Calculated properties

We ran DFT (r2SCAN) on Hf5Ru3 in P4/mmm and found that its E_form is -0.60 eV per atom.
When Na4LaSc3Se8 in R-3m is calculated with DFT (r2SCAN), the E_form is -1.86 eV per atom.
We ran DFT (r2SCAN) on TiCu4Zn5 in P4/mmm and found that its E_form is -0.14 eV per atom.
We ran DFT (r2SCAN) on Ti4ZnC2As in P-6m2 and found that its E_form is -0.80 eV per atom.